We ran HSE06 ΔSCF on r²SCAN+rVV10 geometries on a C atom (in C9H21O3Ti; bonded to 3 H and C; one of 6 alike) of the adsorbed product of the step O-H* + Ti(OiPr)4 → O-Ti(OiPr)3* + iPrOH on hydroxylated ($\bar{1}$11) surface of monoclinic HfO$_2$ with 2.3 terminal and 2.3 bridging OH groups per nm² (adsorbed at a surface density of 0.76 × 10¹⁴ per cm²) (remark: not checked against measurements; the product may have lower forms) and found that its core-level C 1s binding-energy shift (relative to C bonded to 3 H and C in gaseous Ti(OiPr)4) is -0.35 eV.
When a C atom (bonded to 3 H and O) of intact adsorbed MeOH on OH-covered β-Ga$_2$O$_3$(010) (terminal hydroxyl density 5.8 nm⁻², bridging hydroxyl density 5.8 nm⁻²) (adsorbed at a surface density of 0.73 × 10¹⁴ per cm²) is calculated with HSE06 ΔSCF on r²SCAN+rVV10 geometries (remark: not checked against measurements), the binding-energy shift of the C 1s XPS peak relative to C attached to 3 H and one O in gaseous methyl alcohol is -0.52 eV.
We ran HSE06 ΔSCF on r²SCAN+rVV10 geometries on a C atom (in C12H31AlN3; bonded to 3 H and C; 1.8 Å above the adsorbate-free surface's top heavy atom; one of 3 alike) of reacted Al(NEt2)3 (turned into C12H31AlN3 (with H from the slab, on O)) on α-cristobalite SiO$_2$ (101) with silanol number α$_{OH}$ = 4.9 nm⁻² (single silanols) (adsorbed at a surface density of 0.61 × 10¹⁴ per cm²) (remark: not checked against measurements; other products may be lower) and found that its core-level C 1s binding-energy shift (relative to C bonded to 3 H and C in gaseous Al(NEt2)3) is 0.57 eV.
When a C atom (in C12H30HfN3; bonded to 2 H, N and C; one of 6 alike) of the adsorbed product of the step O-H* + Hf(NEt2)4 → O-Hf(NEt2)3* + HNEt2 on hydroxylated α-Al$_2$O$_3$(0001) (15.3 bridging OH/nm²) (adsorbed at a surface density of 0.73 × 10¹⁴ per cm²) is calculated with PBEsol ΔSCF on r²SCAN+rVV10 geometries (remark: not checked against measurements; the product may have lower forms), the core-level C 1s binding-energy shift (relative to C bonded to 2 H, N and C in gaseous Hf(NEt2)4, a mean over 8 such atoms) is -1.48 eV.
When a C atom (bonded to 3 H and Ga; C-Ga 1.98 Å) of intact adsorbed GaMe3 on AlN(10$\bar{1}$0) surface with every topmost Al capped by one NH$_2$ and every topmost N by one H (adsorbed at a surface density of 1.08 × 10¹⁴ per cm²) is calculated with PBEsol ΔSCF on r²SCAN+rVV10 geometries (remark: not checked against measurements), the C 1s CLS (ref.: C bonded to 3 H and Ga in GaMe3 gas) is -2.24 eV.
When a C atom (bonded to 3 H and C; one of 6 alike) of intact adsorbed SiH2(NHtBu)2 on (2×2)-O/Ru(0001) (0.25 ML, hcp hollow) (adsorbed at a surface density of 0.57 × 10¹⁴ per cm²) is calculated with RPBE ΔSCF on r²SCAN+rVV10 geometries (remark: not checked against measurements; at best metastable, as a reacted form is lower), the core-level C 1s binding-energy shift (relative to C bonded to 3 H and C in gaseous SiH2(NHtBu)2, after adding the adsorbate-free surface's work function) is -0.68 eV.
When a C atom (in a molecule with no bond to the surface; bonded to N and 3 C) of intact adsorbed Ta(NtBu)(NEt2)3 on β-Si3N4(0001) with 6.0 NH2 and 6.0 NH per nm² (coverage 0.67 per nm²) is calculated with HSE06 ΔSCF on r²SCAN+rVV10 geometries (remark: not checked against measurements), the core-level C 1s binding-energy shift (relative to C bonded to N and 3 C in gaseous Ta(NtBu)(NEt2)3) is -0.74 eV.
We ran HSE06 ΔSCF on r²SCAN geometries on the Ga-H pair (Ga$_{\mathrm{Si}}$–H$_{\mathrm{i}}$) in 4H-silicon carbide (4H polytype, charge 0, on the Si site with 4 C at 1.89 to 1.90 Å, atom: C with 3 Si at 1.85 to 1.86 Å and 1 Ga at 1.92 Å, 1.9 Å from the defect) (remark: such values missed their lab check) and found that its C 1s binding energy shift with respect to the corresponding site in the pristine bulk is -0.30 eV and its C 1s core-level shift with respect to the site-averaged pristine bulk value is -0.27 eV.
When a C atom (bonded to H and 2 C, and to 2 Mo of the surface) of intact adsorbed NiCp2 on clean Mo(110) surface (adsorbed at a surface density of 0.89 × 10¹⁴ per cm²) is calculated with r²SCAN ΔSCF on r²SCAN+rVV10 geometries (remark: not checked against measurements; partly dissociated, with a bond stretched by over 18%; at best metastable, as a reacted form is lower), the E$_B$(C 1s) + Φ(adsorbate-free surface) − E$_B$(C 1s of C bonded to 4 H in gas-phase CH$_4$) is -2.12 eV, the carbon 1s chemical shift (initial-state part, relative to carbon bonded to 4 H in CH$_4$ vapour, after adding the work function of the surface without adsorbates) is 2.21 eV and the final-state (FS) term of the C 1s CLS (ref. C bound to 4 H in CH$_4$ gas, adsorbate-free surface WF added) is -4.33 eV.
We ran PBEsol ΔSCF on r²SCAN+rVV10 geometries on a C atom (bonded to 3 H and C; one of 2 alike) of intact adsorbed AlMe2(OiPr) on silicon (100) surface (2×1) whose dimers each carry one hydrogen atom and one NH$_2$ group, with all the groups on the same side of the row (adsorbed at a surface density of 0.85 × 10¹⁴ per cm²) (remark: not checked against measurements) and found that its C 1s binding energy shift relative to C bonded to 3 H and C in gas-phase AlMe2(OiPr) is -1.54 eV.
We ran r²SCAN ΔSCF on r²SCAN+rVV10 geometries on a C atom (in C6H16HfN2; bonded to 2 H, N and C; one of 2 alike) of the adsorbed product of the step O-H* + O-Hf(NEtMe)3* → (O)2Hf(NEtMe)2* + HNEtMe (earlier: Hf(NEtMe)4 binds at O-H and loses NEtMe as HNEtMe) on hydroxylated m-ZrO$_2$($\bar{1}$11) at a bridging OH coverage of 4.5 nm⁻² (adsorbed at a surface density of 0.75 × 10¹⁴ per cm²) (remark: not checked against measurements; the product may have lower forms) and found that its C 1s core-level shift with respect to C bound to 2 H, N and C in gaseous TEMAH is -0.79 eV, its initial-state effect on the C 1s BE shift, referenced to C with 2 H, N and C neighbours in gas-phase tetrakis(ethylmethylamido)hafnium is 0.06 eV and its final-state (screening) contribution to the C 1s core-level shift relative to C bonded to 2 H, N and C in gaseous Hf(NEtMe)4 is -0.85 eV.
We ran HSE06 ΔSCF on r²SCAN+rVV10 geometries on a C atom (in C2H6In; bonded to 3 H and In; one of 2 alike) of the adsorbed product of the step InMe3 → InMe2* + Me* on clean Ge(100)-p(2×2) surface with asymmetric dimers (adsorbed at a surface density of 0.78 × 10¹⁴ per cm²) (remark: not checked against measurements; the product may have lower forms) and found that its ΔBE(C 1s) vs. C bonded to 3 H and In in InMe3(g) is -1.50 eV.
We ran r²SCAN ΔSCF on r²SCAN+rVV10 geometries on a C atom (bonded to H, C and 2 Co, and to Ti of the surface) of intact adsorbed dicobalt hexacarbonyl tert-butylacetylene on bare C54-TiSi2(001) (coverage 0.64 per nm²) (remark: not checked against measurements; the thin slab distorts; the surface is metastable, as it has a lower form; partly dissociated, with a bond stretched by over 18%) and found that its core-level C 1s binding-energy shift (relative to C bonded to H, C and 2 Co in gaseous CCTBA, after adding the adsorbate-free surface's work function) is -2.92 eV, its initial-state part of the C 1s shift (relative to C bonded to H, C and 2 Co in gaseous CCTBA, after adding the adsorbate-free surface's work function) is -0.95 eV and its final-state (screening) part of the C 1s shift (relative to C bonded to H, C and 2 Co in gaseous CCTBA, after adding the adsorbate-free surface's work function) is -1.97 eV.